DFT results

r²SCAN predicts that La2Pd3ZnSn4 in P-4m2 has a perceptual lightness L* of 76, a CIELAB red-green coordinate a* of 2, a b* (CIELAB color) of 5 and a CIELAB chroma of 5.
r²SCAN predicts that W2Rh3B5 (tungsten rhodium boride) in Imm2, no. 44 has a perceptual lightness L* of 79, a CIELAB red-green coordinate a* of 1, a b* (CIELAB color) of -1 and a CIELAB chroma of 2.
r²SCAN predicts that the Y-Mg-Ag compound Y3Mg3Ag2 in P-62m, no. 189 has a perceptual lightness L* of 82, a CIELAB red-green coordinate a* of -2, a b* (CIELAB color) of 9 and a CIELAB chroma of 9.
r²SCAN predicts that the Ti-Co-Ni compound Ti2CoNi9 in P4/mmm, no. 123 has a perceptual lightness L* of 84, a CIELAB red-green coordinate a* of 1, a b* (CIELAB color) of -2 and a CIELAB chroma of 2.
r²SCAN gives Sr2PdGa5 in Cmcm a perceptual lightness L* of 81, a CIELAB red-green coordinate a* of -2, a b* (CIELAB color) of 2 and a CIELAB chroma of 3.
r²SCAN gives the Mg-Zn-Ga compound Mg12Zn6Ga in R-3, no. 148 a perceptual lightness L* of 95, a CIELAB red-green coordinate a* of 0.00, a b* (CIELAB color) of 0.00 and a CIELAB chroma of 0.00.
r²SCAN gives TaCuGaAl in Pmmm a perceptual lightness L* of 74, a CIELAB red-green coordinate a* of 0.00, a b* (CIELAB color) of 0.00 and a CIELAB chroma of 0.00.
r²SCAN predicts that La3Cu4Si4 (lanthanum copper silicide) in Immm, no. 71 has a perceptual lightness L* of 73, a CIELAB red-green coordinate a* of -1, a b* (CIELAB color) of 2 and a CIELAB chroma of 2.
r²SCAN predicts that Ru2SiB2 in I4/mmm, no. 139 has a perceptual lightness L* of 72, a CIELAB red-green coordinate a* of -2, a b* (CIELAB color) of -1 and a CIELAB chroma of 2.
r²SCAN gives the Y-Mg-Ag-Al compound YMgAgAl in F-43m, no. 216 a perceptual lightness L* of 73, a CIELAB red-green coordinate a* of 6, a b* (CIELAB color) of -4 and a CIELAB chroma of 7.
r²SCAN gives LaGa2 in P6/mmm a perceptual lightness L* of 72, a CIELAB red-green coordinate a* of 2, a b* (CIELAB color) of -4 and a CIELAB chroma of 4.
r²SCAN predicts that Zr6NiSb2 (zirconium nickel antimonide) in P-62m, no. 189 has a perceptual lightness L* of 77, a CIELAB red-green coordinate a* of 0.00, a b* (CIELAB color) of 5 and a CIELAB chroma of 5.
r²SCAN predicts that the Mg-Ag-Ga compound Mg3Ag3Ga2 in P-62m, no. 189 has a perceptual lightness L* of 88, a CIELAB red-green coordinate a* of -3, a b* (CIELAB color) of -2 and a CIELAB chroma of 4.
r²SCAN predicts that the Ti-Mo-Ga compound TiMo2Ga2 in P4/mbm, no. 127 has a perceptual lightness L* of 76, a CIELAB red-green coordinate a* of 2, a b* (CIELAB color) of -2 and a CIELAB chroma of 3.
r²SCAN gives the Ti-Ni-Rh compound Ti3Ni2Rh in P4/mmm, no. 123 a perceptual lightness L* of 69, a CIELAB red-green coordinate a* of 2, a b* (CIELAB color) of -11 and a CIELAB chroma of 11.
r²SCAN gives the Sc-Mg-In compound Sc2Mg5In in Amm2, no. 38 a perceptual lightness L* of 81, a CIELAB red-green coordinate a* of 1, a b* (CIELAB color) of 5 and a CIELAB chroma of 6.
r²SCAN gives Y3Pd5Ag in P63/mcm a perceptual lightness L* of 69, a CIELAB red-green coordinate a* of 7, a b* (CIELAB color) of 0.00 and a CIELAB chroma of 7.
r²SCAN predicts that the La-Zr compound LaZr3 in P4/mmm, no. 123 has a perceptual lightness L* of 84, a CIELAB red-green coordinate a* of 2, a b* (CIELAB color) of 2 and a CIELAB chroma of 3.
r²SCAN predicts that ordered ScSe0.8S0.2 in Immm, no. 71 has a perceptual lightness L* of 75, a CIELAB red-green coordinate a* of 0.00, a b* (CIELAB color) of 66 and a CIELAB chroma of 66.
r²SCAN predicts that MgRh6Si4 (magnesium rhodium silicide) in P-6m2, no. 187 has a perceptual lightness L* of 75, a CIELAB red-green coordinate a* of 2, a b* (CIELAB color) of 1 and a CIELAB chroma of 2.
r²SCAN gives the Ru-Ir compound Ru3Ir5 in Pmm2, no. 25 a perceptual lightness L* of 85, a CIELAB red-green coordinate a* of -1, a b* (CIELAB color) of -3 and a CIELAB chroma of 3.
r²SCAN gives Y2CuGe4 (yttrium copper germanide) in Amm2, no. 38 a perceptual lightness L* of 79, a CIELAB red-green coordinate a* of -1, a b* (CIELAB color) of 4 and a CIELAB chroma of 4.
r²SCAN gives the Pd-Pt-Cu compound Pd6PtCu5 in Cmmm, no. 65 a perceptual lightness L* of 84, a CIELAB red-green coordinate a* of 0.00, a b* (CIELAB color) of 6 and a CIELAB chroma of 6.
r²SCAN predicts that the Ti-Zn-Al compound TiZn2Al in P4/mmm, no. 123 has a perceptual lightness L* of 75, a CIELAB red-green coordinate a* of -4, a b* (CIELAB color) of 5 and a CIELAB chroma of 6.
r²SCAN predicts that TaCuSi (tantalum copper silicide) in Pnma, no. 62 has a perceptual lightness L* of 75, a CIELAB red-green coordinate a* of -1, a b* (CIELAB color) of 0.00 and a CIELAB chroma of 1.
r²SCAN+rVV10 predicts that Y5GaSe5 (yttrium gallium selenide) in C2/m, no. 12 has a perceptual lightness L* of 56, a CIELAB red-green coordinate a* of 1, a b* (CIELAB color) of -4 and a CIELAB chroma of 4.
r²SCAN gives the Ca-Ag-Zn compound Ca5Ag4Zn in P4/mmm, no. 123 a perceptual lightness L* of 83, a CIELAB red-green coordinate a* of 2, a b* (CIELAB color) of 12 and a CIELAB chroma of 13.
r²SCAN gives Ti6Al2O in P-3m1 a perceptual lightness L* of 78, a CIELAB red-green coordinate a* of 2, a b* (CIELAB color) of 4 and a CIELAB chroma of 5.
r²SCAN predicts that Ca2NiIr3Sb4 (calcium nickel iridium antimonide) in P-4m2, no. 115 has a perceptual lightness L* of 74, a CIELAB red-green coordinate a* of 0.00, a b* (CIELAB color) of 10 and a CIELAB chroma of 10.
r²SCAN predicts that the Y-Mg-Sn compound Y2MgSn in P4/mmm, no. 123 has a perceptual lightness L* of 74, a CIELAB red-green coordinate a* of 2, a b* (CIELAB color) of -2 and a CIELAB chroma of 3.
r²SCAN gives the Sr-Ag-Zn compound Sr2AgZn in Amm2, no. 38 a perceptual lightness L* of 85, a CIELAB red-green coordinate a* of -2, a b* (CIELAB color) of 9 and a CIELAB chroma of 9.
r²SCAN gives Mg4TaPd15 in P4/mmm a perceptual lightness L* of 82, a CIELAB red-green coordinate a* of -1, a b* (CIELAB color) of 2 and a CIELAB chroma of 3.